Formula, Space group, System, Functional, Remark, Result
OH-terminated amorphous SiO2 (4.1 OH nm⁻²), -, "reaction O-[C3H9Si]* + HfCpCl3 → O-Hf(C5H5)Cl2* + [C3H9Si]Cl (HfCpCl3 = trichloro(cyclopentadienyl)hafnium) at a full inhibitor layer of (dimethylamino)trimethylsilane (bound by SiMe3(NMe2) + H* → SiC3H9* + C2H7N; 2.8 per nm²), supercell area 1.45 nm², p_gas = 10 Pa", transition-state theory on r²SCAN+rVV10, not checked against measurements; one patch of a glass that a learned potential made; the slab has a lower form; with estimated vibrations, Arrhenius activation energy of the reaction from the adsorbed state (250 °C) 1.92 eV; log10 of the prefactor of the reaction from the adsorbed state in s⁻¹ (250 °C) 11.4; log10 of the rate constant of the reaction from the adsorbed state in s⁻¹ (250 °C) -7.1; log10 of the reverse rate constant in s⁻¹ (250 °C) 0.3; log10 of the reaction probability per collision (250 °C) -20.5
a-InGaZnO4, -, "H atom (neighbours Zn at 1.72 Å (which has 4 O), In at 2.13 Å (6 O); nearest O at 2.17 and 2.52 Å) with the most spin in its sphere at interstitial H (charge 0; as H on metal; nearest metals Zn at 1.7 Å, In at 2.1 Å, In at 2.7 Å, In at 3.1 Å and Ga at 3.3 Å)", HSE06 on r²SCAN geometries, a learned potential made the glass; the structure isn't a minimum in HSE06; this form is never the stable one in HSE06, net s spin on the atom (in its PAW sphere) 0.225 electrons
product complex of the gas-phase ligand exchange TiBr4 + Al(N(CH3)2)3 → Ti(N(CH3)2)Br3 + Al(N(CH3)2)2Br, -, singlet state, ωB97X-D3(BJ), -, Ti-Br distance (bond that the reaction breaks) 4.13 Å; Ti-Br Mayer bond order (bond that the reaction breaks) 0.00; Al-N distance (bond that the reaction breaks) 1.93 Å; Al-N Mayer bond order (bond that the reaction breaks) 0.61; Ti-N distance (bond that the reaction forms) 2.11 Å; Ti-N Mayer bond order (bond that the reaction forms) 0.68
bimolecular oxidative-addition reaction between RhH(CO)3(g) and NH3(g) producing RhH2(NH2)(CO)3(g), -, -, ωB97X-D3(BJ), -, Hirshfeld charge on the Rh in the product 0.27 e
HfO2, P2_1/c, "baddeleyite-type, a < b < c setting, β = 100°, fully relaxed uniaxial tension in the [10-1] direction", r²SCAN, -, strain energy (at 10.4% tensile strain) 66.9 meV/atom; strain energy (at 11.2% tensile strain) 76.5 meV/atom; strain energy (at 12.5% tensile strain) 89.1 meV/atom
bare Cu(100), -, "ordered monolayer of the carboxylic acid C9H18O2 (R-COOH → RCOO* + ½ H2, R = octyl), 3.94 molecules per nm², 1 per cell", rev-vdW-DF2, this kind of calculation missed its lab check; such changes were mostly too negative, change in work function on coating -0.88 eV
CH2C adsorbed on N/Ti-terminated TiN(100), -, -, rev-vdW-DF2, -, net Bader charge on the adsorbate -0.22 e; work function change on adsorption (one adsorbate per 1.07 nm²) 0.21 eV; highest harmonic wavenumber of the adsorbate 3099 cm-1
Ag, Fm-3m, Pb on Ag's site at the intrinsic stacking fault on (111), r²SCAN (VASP), -, Bader charge of Pb (on the site nearest the fault plane) 0.2 e; shortest Pb-Ag distance (on the site nearest the fault plane) 2.968 Å; displacement of Pb off its site (on the site nearest the fault plane) 0.00 Å; Bader charge of Pb (far from the fault) 0.2 e; shortest Pb-Ag distance (far from the fault) 2.967 Å; displacement of Pb off its site (far from the fault) 0.00 Å
rhombohedral MoS2, -, interstitial tantalum atom, r²SCAN+rVV10, -, Bader charge of the Ta atom (defect charge +3) 1.84 e; Bader charge of the Ta atom (defect charge +1) 1.67 e; Bader charge of the Ta atom (defect charge 0) 1.64 e
surface reaction NH3_ads → NH2_ads + H_ads on single-crystal Ru(10-11), -, -, rev-vdW-DF2, this method missed its lab check, activation barrier from the adsorbed reactant 0.87 eV; energy of the transition state relative to the gas-phase reactant -0.35 eV
uncovered (111) face of rhodium, -, "Cl atom (in AlCl2; bonded to Al) of the adsorbed product of the step AlCl3 → AlCl2* + Cl*, surface concentration Γ = 1.01 nm⁻²", PBEsol ΔSCF on r²SCAN+rVV10 geometries, "its lab check passed, but had no case like this; the product may have lower forms", "core-level Cl 2p3/2 binding energy (from the Fermi level, calibrated to one measured line) 198.32 eV"
beta-Si3N4, P63/m, "N on Si's site, net spin 0 μB at charge -1 and 1 μB at charge -2", DD-r²SCAN + one-dimensional multiphonon theory with HSE06 coupling, "other routes probably dominate; such values missed their lab check badly, and real capture can be far faster", direct multiphonon capture cross-section at 300 K (hole capture at charge -2) 5.1e-20 cm²